Computed values

According to r2SCAN, monoclinic (P21/c) ZrO₂ with La on 6.25% of cation sites and H on 3.12% of anion sites (σ = 0, single SQS configuration, Zr₃₀La₂O₆₂H₂) (remark: not checked against measurements) has a minimum pseudocubic lattice parameter of 5.182 angstrom, an intermediate-length cell edge in the pseudocubic setting of 5.256 angstrom and a longest cell edge in the pseudocubic setting of 5.345 angstrom.
According to ωB97M-V//ωB97X-D3(BJ), gaseous ScI2(OH) (name: hydroxodiiodoscandium) has a Sc 3d contribution to the orbital occupied by the extra electron at the optimized anion geometry of 60 %, a Sc 4s contribution to the orbital occupied by the extra electron at the optimized anion geometry of 22 %, a proportion of the added electron's orbital lying outside the occupied shells of the free atoms at the optimized anion geometry of 17 % and an rms radius of the added electron's orbital at the anion equilibrium geometry of 1.6 angstrom.
According to r2SCAN+rVV10, polar orthorhombic (Pca21) Hf₀.₅Zr₀.₅O₂ with Ca on 3.12% of the cation sites and compensating vacancies on 1.56% of the O sites (single-domain (001) epitaxial film at -1% in-plane biaxial strain, single Zr₁₆Hf₁₅CaO₆₃ SQS, 1 ∥ long axis, 3 ∥ polarization defined relative to the fluorite phase) (remark: not checked against measurements) has a stiffness coefficient C11 of 412 GPa, a stiffness coefficient C22 of 393 GPa, a stiffness coefficient C33 of 401 GPa, a stiffness coefficient C23 of 138 GPa, a stiffness coefficient C13 of 132 GPa and a stiffness coefficient C12 of 176 GPa.
At the ωB97M-V//ωB97X-D3(BJ) level, the gas-phase dissociative ionization e⁻ + isoprene → CH2CHCCH2 + CH3⁺ + 2 e⁻ (parent molecule: 2-methyl-1,3-butadiene) shows a thermochemical threshold Eth(0 K) of 13.55 eV.
According to r2SCAN+rVV10, the polar Pca2₁ phase of Hf₀.₅Zr₀.₅O₂ with 6.25 cat.% Ca and 12.5 cat.% Nb (stress-free, one SQS (Hf₁₃Zr₁₃Nb₄Ca₂O₆₄), homogeneous switching, polar layers become spacers and spacers become polar) has an anion switching displacement relative to the cations (mean) of 0.573 angstrom and a Z* of an anion averaged over its travel of -1.98 e.
At the rev-vdW-DF2 level, the reaction 10/3 NbSi2(s) + NbCp(CO)4(g) → 2 SiO2(s) + 13/3 NbC(s) + 14/3 SiC(s) + 5/2 H2(g) (remark: this method missed its lab check, putting depositions too far uphill) shows a reaction energy (electronic) of -14.26 eV, a free energy of reaction, ΔGr, at 200 °C and a partial pressure of 1 bar for each gas of -14.57 eV, a free energy of reaction, ΔGr, at 300 °C and a partial pressure of 1 bar for each gas of -14.50 eV and a free energy of reaction, ΔGr, at 400 °C and a partial pressure of 1 bar for each gas of -14.44 eV.
At the HSE06-D3(BJ)//r2SCAN+rVV10 with a CCSD(T) cluster correction level, the etch step (*Si)SiF3 + F(g) → *Si• + SiF4(g) (F• breaking the last Si-Si back bond; once the site has reacted with 2 F2) on Si(100)-(2×1) surface with every surface dimer terminated by one F per atom (periodic surface cell, 1.18 nm² in area) (remark: this method missed its lab check on barriers; its electronic state is in doubt; no saddle was found; semilocal DFT tends to lower or remove radicals' barriers) shows a maximum energy climb along the path through desorption, from any state to a later one of 0.37 eV.
At the HSE06 on r2SCAN geometries level, arsenic-doped silicon (Fd-3m) with a substitutional dopant concentration of 9.2×10²⁰ cm⁻³ (1.85 at.%) (periodic neutral impurities, r2SCAN lattice of the undoped host, spin-orbit coupling neglected) (remark: not checked against measurements) shows an EF relative to the CB edge (undoped host, equal number of excess electrons, jellium countercharge) of 0.269 eV.